Simulation summary

Q: What does r2SCAN+rVV10 shifted to the HSE06 gap give for Cs2CuAuBr2Cl4 in I4/mmm?
A: The absorption threshold for vertical transitions at α = 10 μm⁻¹ is 0.98 eV, the coefficient of direct absorption for 589 nm light is 34 per μm and the ideal PCE at 0.5 μm absorber thickness (direct transitions only) is 28.0 %.

Q: What does r²SCAN give for BiInV2O8 in P-3m1?
A: The second-order elastic constant C11 is 152 GPa, the second-order elastic constant C12 is 87.2 GPa, the second-order elastic constant C13 is 74.6 GPa, the second-order elastic constant C33 is 165 GPa, the second-order elastic constant C44 is 20.7 GPa and the second-order elastic constant C14 is 7.2 GPa.

Q: What does r2SCAN+U give for SrNi2(PO4)2 in P-1?
A: The second-order elastic constant C11 is 212 GPa, the second-order elastic constant C12 is 67.1 GPa, the second-order elastic constant C13 is 64.1 GPa, the second-order elastic constant C22 is 96.9 GPa, the second-order elastic constant C23 is 67.6 GPa and the second-order elastic constant C33 is 160 GPa.

Q: What does r²SCAN give for Ca2AgAu in Pmc21?
A: The ρλ along the worst axis is 25.2 ×10⁻¹⁶ Ω m².

Q: What does r2SCAN+U give for Ag4NiF6 in P4/mnc?
A: The spontaneous magnetization is 0.15 T.

Task: estimate the r²SCAN result for CaCu2Si in P63/mmc.
Answer: Drude plasma energy ħΩ_p 5.46 eV, v_F,rms 8.00 ×10⁵ m/s, λ × ρ_0 14.1 ×10⁻¹⁶ Ω m², minimum plasma energy ħω_p 3.51 eV, largest principal value of ω_p 6.21 eV and ρλ product along the best axis 11.5 ×10⁻¹⁶ Ω m²

Q: What does r2SCAN+U+rVV10 give for RbNa2MnBr6 in P1?
A: The energy offset ΔE to the next same-spin valence band is 0.11 eV and the separation of the valence-band edges of the two spin channels is 0.06 eV.

Q: What does r²SCAN give for AgSnO(AsO4) in C2/c?
A: The m_h* (∥ b) is 2.8 m_0, the hole effective mass at 8° from [101] is 4.8 m_0 and the hole effective mass at 11° from [10−1] is 5.3 m_0.

Q: What does r²SCAN give for TaVGaC in P-3m1?
A: The number of electrons in occupied 5d states per Ta atom is 3.9, the band center ε_5d − E_F of occupied Ta states is -3.79 eV, the number of electrons in occupied 3d states per V atom is 3.9, the band center ε_3d − E_F of occupied V states is -2.53 eV, the number of electrons in occupied 4s states per Ga atom is 1.1 and the band center ε_4s − E_F of occupied Ga states is -6.67 eV.

Task: estimate the r²SCAN result for Y2P4O13 in C2221.
Answer: hole effective mass along [100] 1.9 m_0, hole effective mass along [001] 16 m_0 and m_h* (∥ b) 48 m_0

Q: What does r²SCAN give for Zr2FeIr2CuAl2 in P-4m2?
A: The mean atomic volume is 15 Å3/atom.

Task: estimate the r2SCAN+U result for Sr2YAlCr2O7 in Ima2.
Answer: electron DOS effective mass 0.95 m_0, N_c at room temperature 2.3e+19 per cm³, separation between the lowest conduction band and the next one of the same spin 0.49 eV, effective mass (holes) 2.1 m_0, hole DOS effective mass 7.2 m_0 and effective density of states in the valence band at room temperature 4.9e+20 per cm³